RPBE ΔSCF on r²SCAN+rVV10 geometries gives an O atom (bonded to H and C, and to Ir of the surface) of intact adsorbed MeOH on adsorbate-free Ir(111) (θ = 0.98 nm⁻²) (remark: not checked against measurements) a core-level O 1s binding-energy shift (relative to O bonded to H and C in gaseous MeOH, after adding the adsorbate-free surface's work function) of -0.80 eV.
r²SCAN+rVV10 predicts that a coherent epitaxial Co film on Al(110) (remark: this method missed its lab check on wetting; the reference is hcp Co, though this method puts fcc lower) has an energy to add 2 monolayers together from the unstrained bulk metal, per cell with one atom in each of 0.88 eV.
LAK on r²SCAN geometries predicts that an O atom (bonded to 2 In and 2 Zn; 3.68 Å from the defect) at an O vacancy holding one H (charge -1; as H on metal; the missing O was bonded to 3 In and 1 Zn; nearest metals Zn at 1.5 Å, Zn at 1.7 Å, Zn at 1.8 Å, Zn at 2.4 Å and Zn at 3.2 Å) in non-crystalline InGaZnO4 (remark: such values missed their lab check; a learned potential made the glass; metals trap two of the electrons, and in HSE06 such forms are almost never as stable as charge +1; includes a lasting rearrangement of the glass) has a ¹⁷O quadrupolar coupling constant C_Q of 2.58 MHz.
transition-state theory on r²SCAN+rVV10 gives Mo(CO)6 adsorbed on a full inhibitor layer of ethanethiol (bound by EtSH + OH* → C2H5S* + H2O; 4.5 per nm²), less one molecule per cell, on amorphous Al2O3 with 7.2 OH per nm² (1.11 nm² cell) (remark: not checked against measurements; one patch of a glass that a learned potential made; the slab has a lower form; with estimated vibrations) an Arrhenius activation energy for molecular desorption (250 °C) of 0.57 eV, a log10 A (s⁻¹), molecular desorption, 250 °C of 16.4, a log10 of the molecular desorption rate constant in s⁻¹ at 150 °C of 9.6, a log10 of the molecular desorption rate constant in s⁻¹ at 250 °C of 10.9 and a log10 of the molecular desorption rate constant in s⁻¹ at 350 °C of 11.8.
DFT (r2SCAN) predicts that interstitial Ir in zinc-blende GaAs (F-43m) (net spin 1 μB at charge +2 and 2 μB at charge +1) (remark: the spin is unsure; such barriers missed their lab check, and real ones can be far lower) has a classical barrier for electron capture at charge state +2 (configuration-coordinate diagram) of 1.53 eV, a Marcus barrier height for electron trapping at the defect with charge +2 of 1.81 eV and a Marcus barrier for hole capture in charge state +1 of 0.00 eV.
harmonic transition-state theory on r²SCAN+rVV10//rev-vdW-DF2 predicts that the reaction C2H6* → C2H5* + H* on Ru(10-15) (remark: the same calculation in rev-vdW-DF2 missed its lab check on barriers) has a log10 of the forward rate constant in s⁻¹ at 200 °C of 9.5, a log10 of the forward rate constant in s⁻¹ at 300 °C of 10.0, a log10 of the forward rate constant in s⁻¹ at 400 °C of 10.3, a log10 of the reverse rate constant in s⁻¹ at 300 °C, per site at unit coverages of 5.5 and a log10 of the reactive sticking coefficient at 300 °C of 0.0.
rev-vdW-DF2 on r²SCAN+rVV10 geometries predicts that the reaction Si-N + H2O → Si-OH + H-N of one molecule with one Si-N bond in silicon-rich hydrogenated amorphous silicon nitride (SiN:H) with 13% H (modelled as Si52N56H16) (at one 1.75 Å bond picked for a low transition state, with the attacked Si bonded to 3 N and 1 Si, and the leaving N to 1 H and 2 Si at angles of 109° and 123° to the bond) (remark: barely checked against measurements; the glass is a bond-switching model; probably about 0.2 eV too low, to judge by coupled cluster on molecules; the attacked bond doesn't fully break) has a saddle-point energy (isolated molecule + pristine glass taken as zero) of 0.05 eV and an ETS − E(lowest state of the molecule beside the bond) of 0.57 eV.
ωB97M-V//ωB97X-D3(BJ) gives the gas-phase dissociation AlMe(SMe)⁻ → Al(SMe)⁻ + CH3 (remark: not checked against measurements) a ΔE of dissociation at 0 K of 2.87 eV.
optB88-vdW//r²SCAN+rVV10 predicts that the reaction HfCl4 → HfCl3* + Cl* at a full inhibitor layer of 2,2,6,6-tetramethyl-3,5-heptanedione (enol) (bound by Hthd → C11H19O2* + ½ H2; 1.3 per nm²) on clean tungsten (110) surface (1.48 nm² surface unit cell) (remark: not checked against measurements; the top may be a constrained point on the way into the layer) has an ETS relative to the separated reactants of 0.16 eV and an increase in TS energy caused by the inhibitor, relative to the uninhibited surface, each at its best site of 2.61 eV.
r²SCAN+rVV10 predicts that a substrate-free HfO2 film 5 cation layers thick, cut parallel to the (111) plane of the monoclinic P21/c crystal (each face losing 2 O per 49 Å² and gaining 2 F for every O lost) (remark: not checked against measurements) has an in-plane surface stress τ in the direction of the 7.26 Å cell vector (positive in tension) of 2.29 N/m, a surface stress component perpendicular to the 7.26 Å axis (positive in tension) of 1.61 N/m and a magnitude of the surface shear stress along the 7.26 Å cell edge of 0.17 N/m.
harmonic transition-state theory on r²SCAN+rVV10//rev-vdW-DF2 predicts that the dissociation of adsorbed CHCCHCHCC into adsorbed CCCHCHCC and H on Mo(111) (remark: the same calculation in rev-vdW-DF2 missed its lab check on barriers) has a log10 of the forward rate constant in s⁻¹ at 200 °C of 8.5, a log10 of the forward rate constant in s⁻¹ at 300 °C of 9.4, a log10 of the forward rate constant in s⁻¹ at 400 °C of 10.0 and a log10 of the reverse rate constant in s⁻¹ at 300 °C, per site at unit coverages of 5.8.
HSE06+rVV10 on r²SCAN+rVV10 geometries predicts that Pb adatom on free-standing N-doped monovacancy graphene, with the 3 atoms around the C vacancy replaced by N (remark: not checked against measurements) has a through-sheet diffusion barrier from where the atom lands of 6.27 eV.
CCSD(T) with measured sublimation enthalpies and rev-vdW-DF2's formation energy of the solid predicts that the reaction 5 MoO2Br2(g) + 18 SiHCl3(g) + 18 H2(g) → Mo5Si3(s) + 5 SiBr2(g) + 10 SiO(g) + 54 HCl(g) has an enthalpy of reaction at 298 K of 49.19 eV.
r²SCAN-D4//PBE0-D3(BJ) gives the gas-phase reaction SiH2Et2 → SiHEt2 + H a bond dissociation enthalpy (BDE) at 298 K of 371.7 kJ/mol.
rev-vdW-DF2//r²SCAN+rVV10 gives WF6 adsorbed on fluorinated β-Ga2O3(010) with 2.9 terminal and 8.7 bridging F per nm² (molecular adsorption, coverage 0.73 nm⁻²) (remark: not checked against measurements; the surface is metastable, as it has a lower form) an adsorption energy, defined as E(adsorbate/surface) − E(surface) − E(free adsorbate) of -0.54 eV.
DFT-PBEsol predicts that Pt migration by the interstitial mechanism in alpha-quartz SiO2 (P3221) (path: the lowest for long-range travel along one line, charge 0) (remark: not checked against measurements) has an activation energy for migration of 0.51 eV.
HSE06+rVV10 on r²SCAN+rVV10 geometries predicts that lone Pd atom on a substrate-free pristine 1T-TiS2 single layer (remark: not checked against measurements) has a through-sheet diffusion barrier from where the atom lands of 2.35 eV.
HISS gives a single H2O inserted into amorphous In-Ga-Zn oxide (10:1:1 cation ratio) as an intact molecule or an OH pair (mean across sites adjacent to voids) (remark: a learned potential made the glass; not checked against measurements, and a related check on crystals missed) an energy of the dissociated state (two OH groups) relative to the molecular state of -0.78 eV.
HSE06 on r²SCAN geometries gives an O atom (bonded to 3 In and 1 Ga; 3.26 Å from the defect) at interstitial H (charge -1; as a hydroxyl; nearest metals Zn at 2.3 Å, In at 2.6 Å, In at 2.7 Å, In at 3.0 Å and In at 3.0 Å) in amorphous InGaZnO_x (In/Ga/Zn molar ratio 2/1/1) (remark: such values missed their lab check; a learned potential made the glass; it may ionize in a larger cell; metals trap two of the electrons, and in HSE06 such forms are almost never as stable as charge +1) a ¹⁷O quadrupolar coupling constant C_Q of -3.40 MHz.
rev-vdW-DF2//r²SCAN+rVV10 gives the reaction Mg(CH3CN)2* + 2 Cl* → Mg vacancy + MgCl2(CH3CN)2(g) at a top Mg atom (originally bonded to 5 Cl) on MgCl2(10-14) (1.56 nm² cell) (remark: not checked against measurements; a state may be metastable) an energy to desorb the etch product of 2.64 eV.
B2GP-PLYP-D3(BJ)//ωB97X-D3(BJ) gives the gas-phase DEA channel ZrCl2(NH2)2 + e⁻ → ZrCl2(NH2) + NH2⁻ (remark: not checked against measurements) a thermodynamic threshold energy at 0 K of 3.61 eV.
ωB97M-V//ωB97X-D3(BJ) predicts that the gas-phase dissociative ionization e⁻ + PtOF → PtO + F⁺ + 2 e⁻ (remark: not checked against measurements; unsure, as CCSD(T) disagrees; a ground state's spin is unsure) has a thermodynamic threshold energy at 0 K of 21.46 eV.
rev-vdW-DF2 gives the band of the antisymmetric Ga-N stretch of NH bonded to three Ga (mixed with the skeletal bend at NH bonded to three Ga; skeletal bend at Ga bonded to F and three N; 11 modes per cell) on GaN(10-10), with one F on each top Ga and one H on each top N (1.0 nm² supercell) (remark: less sure, as it couples to atoms that were held) an intensity-weighted average harmonic wavenumber of 580 cm-1.
rev-vdW-DF2 gives Ta adatom on Si-terminated TaSi2(10-12) a shortest Ta–Si bond length between adsorbate and surface of 2.44 Å and a shortest adsorbate-surface Ta-Ta bond length of 3.00 Å.
r²SCAN on HSE06 geometries gives Au on Si's site next to N on Si's site in diamond cubic Si (Fd-3m) (charge -1, spin 1/2, about Cs symmetry, nucleus: Si with 4 Si at 2.31 to 2.36 Å, 3.83 Å from the atom with the most spin, mean of 2 alike) an integrated spin magnetization in the atom's Voronoi volume of 0.020 electrons.
HSE06 ΔSCF predicts that a Si atom (bonded to 4 Si at 2.34 to 2.36 Å; 6.5 Å into the Si0.75Ge0.25 from the interface) in a stack of nitrided SiO2 on Si0.75Ge0.25(110) strained to Si (remark: atoms' shifts narrowly missed their lab check; one small model of the interface; the frozen core made Si's shifts 12% too large in test molecules) has a Si 2p core-electron binding energy shift (ΔCEBE), with the Si0.75Ge0.25 interior average set to zero of 0.00 eV.
hybrid DFT (HSE06) predicts that an O vacancy (charge +1; the missing O was bonded to 4 In; nearest metals In at 2.0 Å, In at 2.3 Å, In at 2.4 Å, In at 2.8 Å and In at 4.0 Å) in non-crystalline In2O3 (remark: not checked against measurements; a learned potential made the glass; it may ionize in a larger cell) has an Eq − ½(E_(q−1) + E_(q+1)) (> 0: charge state q never stable) of 1.07 eV.
rev-vdW-DF2 gives SiHOC(CF3)(CHC(CF3)(O)) adsorbed on Cu(111) a shortest O–Cu bond length between adsorbate and surface of 2.11 Å, a shortest C–Cu bond length between adsorbate and surface of 2.08 Å, a shortest Si–Cu bond length between adsorbate and surface of 2.27 Å, a longest O-C bond length in the adsorbate of 1.42 Å, a length of the longest C-C bond within the adsorbed species of 1.53 Å and an intramolecular O–Si bond length of the adsorbed species of 1.66 Å.
harmonic transition-state theory on RPBE//rev-vdW-DF2 predicts that C2H4* → CH2CH* + H* on the N-terminated ε-TaN(10-11) surface has a log10 of the forward rate constant in s⁻¹ at 200 °C of 5.7, a log10 of the forward rate constant in s⁻¹ at 300 °C of 6.9, a log10 of the forward rate constant in s⁻¹ at 400 °C of 7.8, a log10 of the reverse rate constant in s⁻¹ at 300 °C, per site at unit coverages of 5.0 and a log10 of the reactive sticking coefficient at 300 °C of 0.0.
RPBE//rev-vdW-DF2 gives the formation of solid NiSi2 from gaseous Ni(CO)4 and Si2H6 with release of 4 CO(g) and 3 H2(g) (remark: this method missed its lab check, putting depositions too far uphill) an electronic energy change of the reaction, ΔE of 1.58 eV, a Gibbs free energy of reaction at 200 °C and 1 bar partial pressure of each gas of -1.57 eV, a Gibbs free energy of reaction at 300 °C and 1 bar partial pressure of each gas of -2.17 eV and a Gibbs free energy of reaction at 400 °C and 1 bar partial pressure of each gas of -2.76 eV.
r²SCAN with spin–orbit coupling + Boltzmann transport with a constant relaxation time predicts that Pt2La3 (R-3, #148) (structure optimized with r2SCAN) (remark: the same calculation in r2SCAN missed its lab check on Hall coefficients for a constant mean free path; the mean Hall coefficient's sign depends on the scattering that is assumed) has an ordinary Hall effect (OHE) coefficient in a weak a-axis magnetic field at 295 K (negative for electrons) of -7.69 ×10⁻¹⁰ m³/C, an ordinary part of the weak-field Hall coefficient at 295 K for H//c (RH < 0 if electron-like) of 5.68 ×10⁻¹⁰ m³/C and a direction-averaged ordinary low-field Hall coefficient RH at 295 K (negative for electrons) of -3.23 ×10⁻¹⁰ m³/C.
RPBE predicts that MeSH adsorbed on bare RuO2(110) (coverage 0.85 per nm², intact) (remark: the same calculation in r2SCAN+rVV10 missed its lab check; the slab's magnetism is unchecked; at best metastable, as a reacted form is lower in r2SCAN+rVV10) has an adsorption energy, defined as E(adsorbate/surface) − E(surface) − E(free adsorbate) of -0.85 eV.